Simulation summary

crystal  symmetry  case  theory  remark  result
V2AlC MAX phase  P63/mmc  -1% biaxial strain in the (11-20) plane  r²SCAN  -  V/N 12 A^3/atom
copper chromium oxide (CuCrO2)  Cmcm  pressurized to 1.5 GPa  MACE-MPA-0+D3(BJ) (machine-learned potential)  doubtful  maximum zone-centre vibrational frequency of the computational cell 658.9 cm-1
cobalt platinum silicide (CoPt3Si8)  Pm-3m  -  r²SCAN  -  calculated density 8.011 g/cm^3; mean NN distance 2.371 Å; lattice constant a 5.647 Å; average nearest-neighbor distance around Co (CN = 8) 2.334 Å; average nearest-neighbor distance around Pt (CN = 8) 2.485 Å
copper aluminum germanide (CuAlGe)  F-43m  -  GGA-PBEsol  -  computed electronic band gap 0.0 eV
GaB2N2As  P3m1  -  LAK  -  average DOS within approximately ±0.4 eV of the Fermi level 0.137 states/eV per atom
calcium aluminum oxide (CaAl2O4)  P2_1/m  -2.4% [100] uniaxial strain  r2SCAN-L  -  strain-induced change in total energy 8.338 meV/atom; σ (uniaxial, tension positive) -10.24 GPa
PtTeO4  I-4  -  SCAN  -  V/N 15 A^3/atom
CsLiMnTe2  I-4m2  +1.6% biaxial strain in the (001) plane, other dimensions held  SevenNet-0 (machine-learned potential)  not the ground state  lowest optical phonon frequency at Γ (imaginary shown as negative) 32.95 cm-1
strontium lead fluoride (SrPbF6)  R-3  strained +6.75% in shear between [1-100] and [11-20]  HSE06  -  computed electronic band gap 6.0 eV
Sr3GeO  Imma  -  r²SCAN  -  calculated density 4.539 g/cm^3; mean NN distance 2.673 Å; lattice constant a 7.119 Å; b lattice parameter 10.10 Å; unit cell dimension c 7.157 Å; avg. NN distance at the Sr site (2 neighbors) 2.551 Å
YRe2Ga2C  P4/mmm  -  HISS  -  average DOS within approximately ±0.2 eV of the Fermi level 0.333 states/eV per atom; elastic constant C11 489.6 GPa; elastic constant C12 98.82 GPa; elastic constant C13 99.32 GPa; elastic constant C33 298.4 GPa; elastic constant C44 85.74 GPa
Ga2Al2N3P  Cmm2  -  PET-OMAD-S (machine-learned potential)  without LO-TO splitting  highest-frequency Γ mode without LO–TO splitting 612 cm-1
Ba3BrCl5  Amm2  -  GGA-PBEsol  -  bulk modulus 31 GPa
Na2Ga2O2SSe  Pm  (001) biaxial strain, ε∥ = +2%, ε⊥ = 0  GGA-PBEsol  -  static k value 8
barium copper sulfide (BaCu2S2)  I4_1/amd  (001) biaxial strain, ε∥ = -3%, ε⊥ = 0  r²SCAN  -  lowest optical phonon frequency at Γ (imaginary shown as negative) 21.13 cm-1; mean high-frequency relative permittivity 5.681; polarization-averaged long-wavelength refractive index 2.384
BiZnAsO  R-3m  -  r²SCAN  -  computed electronic band gap 0.4 eV
Nb4Ta3Mo2 intermetallic  P-3m1  in the Nb4W3Mo2 lattice  GGA-PBEsol  without LO-TO splitting  highest-frequency Γ mode without LO–TO splitting 236 cm-1
SrNa2SiTe4  I-42m  -  PET-OMat-S (machine-learned potential)  -  V/N 35 A^3/atom
InSb3STe5  Pm  -  r2SCAN+D3(BJ)  -  V/N 31 A^3/atom
bismuth gallium fluoride (BiGaF6)  R-3  -  SevenNet-l3i5 (machine-learned potential)  -  E_f -2.6 eV/atom
ordered Al0.25Sc0.25In0.5N  I4/mmm  pressurized to 8 GPa  HSE06  -  computed electronic band gap 2.4 eV
Rh2CuTi3 intermetallic  Cmmm  in the Rh2CuAl3 lattice  r²SCAN  -  mean NN distance 2.554 Å; avg. NN distance at the Ti site (8 neighbors) 2.578 Å
barium lutetium vanadium oxide (Ba2LuVO6)  Fm-3m  -  DSH  -  computed electronic band gap 3.6 eV
cadmium zinc sulfide (CdZn2S3)  Cc  pressurized to 2 GPa  HSE06  -  V/N 21 A^3/atom